Calculated properties

Compound	Case	Functional	Remark	Result
amorphous gallium zinc oxide with an atomic Ga:Zn ratio of 1:2	O atom (bonded to 1 Ga and 3 Zn; 2.70 Å from the defect) at interstitial H (charge -1; as a hydroxyl; nearest metals Zn at 2.4 Å, Zn at 2.6 Å, Zn at 2.6 Å, Zn at 2.6 Å and Zn at 2.7 Å)	r2SCAN	such values missed their lab check; a learned potential made the glass; metals trap two of the electrons, and in HSE06 such forms are almost never as stable as charge +1; includes a lasting rearrangement of the glass	NQCC C_Q for ¹⁷O -2.09 MHz; asymmetry parameter of the nuclear quadrupole interaction 0.46
amorphous indium gallium oxide with an atomic In:Ga ratio of 2:1	O atom (of a hydroxyl; neighbours In at 2.19 Å (which has 6 O), In at 2.34 Å (6 O), In at 2.49 Å (6 O); H at 0.979 Å; 0.98 Å from the defect) at interstitial H (charge +1; as a hydroxyl; nearest metals In at 2.5 Å, In at 2.7 Å, In at 2.7 Å, In at 2.8 Å and In at 2.9 Å)	r2SCAN	such values missed their lab check; a learned potential made the glass	NQCC C_Q for ¹⁷O -4.58 MHz; asymmetry parameter of the nuclear quadrupole interaction 0.60
amorphous indium gallium oxide with an atomic In:Ga ratio of 1:5	O atom (bonded to 3 Ga; 2.71 Å from the defect) at interstitial H (charge +1; as a hydroxyl; nearest metals Ga at 2.4 Å, Ga at 2.6 Å, Ga at 2.7 Å, In at 2.8 Å and In at 2.9 Å)	LAK on r2SCAN geometries	such values missed their lab check; a learned potential made the glass	NQCC C_Q for ¹⁷O 4.45 MHz
amorphous mixed oxide of indium, gallium and zinc in the atomic proportions 1:4:1	O atom (bonded to 1 In, 1 Ga and 1 Zn; 3.86 Å from the defect) at an O vacancy (charge +2; the missing O was bonded to 2 Ga and 1 Zn; nearest metals Ga at 1.9 Å, Zn at 2.1 Å, Ga at 2.6 Å, Ga at 3.4 Å and Ga at 3.4 Å)	HSE06 on r2SCAN geometries	such values missed their lab check; a learned potential made the glass; includes a lasting rearrangement of the glass	NQCC C_Q for ¹⁷O 5.83 MHz
amorphous mixed oxide of indium, gallium and zinc in the atomic proportions 2:3:1	O atom (bonded to 3 Ga at 1.85 to 2.02 Å), defect-free, melt-quenched sample 8	LAK on r2SCAN geometries	such values missed their lab check; a learned potential made the glass	NQCC C_Q for ¹⁷O 3.24 MHz
amorphous gallium zinc oxide with an atomic Ga:Zn ratio of 1:1	O atom (bonded to 2 Ga and 2 Zn; 2.73 Å from the defect) at an O vacancy (charge +2; the missing O was bonded to 4 Zn; nearest metals Zn at 1.8 Å, Zn at 2.1 Å, Zn at 2.4 Å, Zn at 2.5 Å and Ga at 3.0 Å)	r2SCAN	such values missed their lab check; a learned potential made the glass	NQCC C_Q for ¹⁷O 3.08 MHz; asymmetry parameter of the nuclear quadrupole interaction 0.27
amorphous gallium zinc oxide with an atomic Ga:Zn ratio of 2:1	O atom (bonded to 2 Ga and 2 Zn; 3.15 Å from the defect) at an O vacancy (charge +2; the missing O was bonded to 2 Ga and 1 Zn; nearest metals Zn at 2.2 Å, Ga at 2.9 Å, Ga at 3.4 Å, Ga at 3.4 Å and Zn at 3.4 Å)	LAK on r2SCAN geometries	such values missed their lab check; a learned potential made the glass; includes a lasting rearrangement of the glass	NQCC C_Q for ¹⁷O 2.69 MHz
amorphous indium zinc oxide with an atomic In:Zn ratio of 1:2	O atom (bonded to 1 In and 3 Zn at 1.91 to 2.26 Å), defect-free, melt-quenched sample 5	LAK on r2SCAN geometries	such values missed their lab check; a learned potential made the glass	NQCC C_Q for ¹⁷O -1.41 MHz
amorphous mixed oxide of indium, gallium and zinc in the atomic proportions 3:2:1	O atom (bonded to 2 In and 2 Ga; 3.41 Å from the defect) at interstitial H (charge -1; as H on metal; nearest metals Zn at 1.7 Å, Zn at 1.8 Å, Ga at 3.1 Å, Zn at 3.1 Å and Ga at 3.2 Å)	HSE06 on r2SCAN geometries	such values missed their lab check; a learned potential made the glass; usually not the lowest form at this charge	NQCC C_Q for ¹⁷O 3.60 MHz
amorphous gallium zinc oxide with an atomic Ga:Zn ratio of 5:1	O atom (bonded to 2 Ga and 1 Zn at 1.82 to 1.95 Å) (the lower in coupling of 2 such), defect-free, melt-quenched sample 8	r2SCAN with semicore states	such values missed their lab check; a learned potential made the glass	NQCC C_Q for ¹⁷O 5.26 MHz
amorphous In-Ga-Zn oxide (In:Ga:Zn = 1:3:2)	O atom (bonded to 2 Ga and 1 Zn; 2.73 Å from the defect) at an O vacancy with one H 2.5 Å away (charge -1; as H on metal; the missing O was bonded to 2 In, 1 Ga and 1 Zn; the metals nearest to the vacant site are In at 1.8 Å, In at 1.9 Å, Ga at 2.3 Å, Zn at 2.5 Å and Zn at 3.7 Å)	r2SCAN	such values missed their lab check; a learned potential made the glass; metals trap two of the electrons, and in HSE06 such forms are almost never as stable as charge +1	NQCC C_Q for ¹⁷O -3.44 MHz; asymmetry parameter of the nuclear quadrupole interaction 0.79
amorphous indium zinc oxide with an atomic In:Zn ratio of 2:1	O atom (bonded to 3 In; 3.86 Å from the defect) at an O vacancy holding two H (charge +2; as one H on metal and a hydroxyl; the missing O was bonded to 2 In and 2 Zn; nearest metals Zn at 2.2 Å, In at 2.2 Å, Zn at 2.3 Å, In at 2.6 Å and In at 2.9 Å)	LAK on r2SCAN geometries	such values missed their lab check; a learned potential made the glass; includes a lasting rearrangement of the glass	NQCC C_Q for ¹⁷O 4.44 MHz